DFT results

With DFT-r2SCAN, we obtain for the (100) face of NbTiO4 (Cmmm) (13.2 Å film) a specific surface energy of 0.8 J m-2.

With DFT-PBEsol, we obtain for the (110) face of Ga2NAs (C2/m) (6.8 Å film) a specific surface energy of 1.0 J m-2.

Calculations on the (11-20) face of hcp Re (P6_3/mmc) (9.7 Å film) with rVV10 (remark: doubtful: it includes the strain energy of another functional's geometry) yield a specific surface energy of 3.4 J m-2.

With DFT-PBE, we obtain for the (010) face of Sn2NiPt (Pnnm) (3.5 Å film) a specific surface energy of 0.9 J m-2.

With DFT-PBE, we obtain for the (10-11) surface of CaZn2As2 (P-3m1) (9.7 Å film) a specific surface energy of 0.7 J m-2.

Calculations on the (11-20) face of Ga2CuAgO4 (P-6m2) (6.0 Å film) with SevenNet-0+D3(BJ) (machine-learned potential) yield a specific surface energy of 1.1 J m-2.

With PET-OMat-S (machine-learned potential), we obtain for the (110) face of NiRuGe2 (P4/mmm) (4.3 Å film) a specific surface energy of 0.8 J m-2.

Calculations on the (010) face of Nb3Ti2CN4 (Immm) (4.3 Å film) with SevenNet-0 (machine-learned potential) yield a specific surface energy of 1.2 J m-2.

With DFT-PBEsol, we obtain for the (11-20) surface of InGaSbBi (R3m) (6.8 Å film) a specific surface energy of 0.4 J m-2.

With MEAM (force field), we obtain for the (11-20) face of PtNi (R-3m) (4.0 Å film) a specific surface energy of 2.0 J m-2.

With DFT-PBE, we obtain for the (11-20) surface of MgZn2O3 (P3m1) (4.9 Å film) a specific surface energy of 1.0 J m-2.

Calculations on the (110) face of ordered Ge0.5Si0.5O2 (C222_1) (15.0 Å film) with SCAN (remark: doubtful: it includes the strain energy of another functional's geometry) yield a specific surface energy of 1.1 J m-2.

With DFT-PBEsol, we obtain for the (11-20) surface of GaAl2Sb3 (P3m1) (8.7 Å film) a specific surface energy of 0.6 J m-2.

Calculations on the (010) face of Ge2SiN4 (P2_1/m) (4.6 Å film) with SevenNet-l3i5 (machine-learned potential) yield a specific surface energy of 2.2 J m-2.

Calculations on the (010) face of PdWSi (Pnma) (5.5 Å film) with DFT-PBE yield a specific surface energy of 2.0 J m-2.

With DFT-PBE, we obtain for the (100) face of Fe2BaS4 (I4/m) (10.9 Å film) (remark: doubtful: it includes the strain energy of another functional's geometry) a specific surface energy of 0.2 J m-2.

With rigid-ion Morse (force field), we obtain for the (100) face of Sc2O3 (C2/m) (22.6 Å film) a specific surface energy of 1.7 J m-2.

With DFT-PBEsol, we obtain for the (010) face of GaIn2Sb3 (Imm2) (6.8 Å film) a specific surface energy of 0.5 J m-2.

Calculations on the (110) face of rock-salt BaSe (Fm-3m) (11.6 Å film) with PBEsol+D3 (remark: doubtful: it includes the strain energy of another functional's geometry) yield a specific surface energy of 0.8 J m-2.

Calculations on the (100) face of VO2(R) (9.1 Å film) with DFT-PBEsol yield a specific surface energy of 0.7 J m-2.

With DFT (LDA), we obtain for the (100) face of tetragonal ZrO2 (7.2 Å film) (remark: doubtful: it includes the strain energy of another functional's geometry) a specific surface energy of 1.3 J m-2. In experiments on ZrO2 (tetragonal, P42/nmc), the mean surface energy is 0.9 J/m² (nanostructure, surface enthalpy, nanocrystalline samples, area from XRD crystallite size, oxide melt solution calorimetry).

With DFT (LDA), we obtain for the (010) face of NiSi (Pmmn) (4.9 Å film) (remark: doubtful: it includes the strain energy of another functional's geometry) a specific surface energy of 2.0 J m-2.

With PET-OMat-S (machine-learned potential), we obtain for the (100) face of Ga2InN3 (Cmc2_1) (5.0 Å film) a specific surface energy of 1.6 J m-2.

With DFT-PBEsol, we obtain for the (010) face of Mo5Nb (Cmmm) (13.3 Å film) (remark: doubtful: it includes the strain energy of another functional's geometry) a specific surface energy of 3.1 J m-2.